When the band of the torsion of SH bonded to Mo (one mode per cell) at the reacting site after the step O-MoCl4* + H2S → O-MoCl3(SH)* + HCl (earlier: MoCl5 binds at O-H and loses Cl as HCl) on alpha-cristobalite SiO2 (101) surface carrying 4.9 × 10¹⁴ single silanols/cm² (1.6 nm² cell) is calculated with PBEsol (remark: such values missed their lab check in r2SCAN+rVV10; the product may have lower forms), the harmonic normal-mode frequency is 433 cm^-1.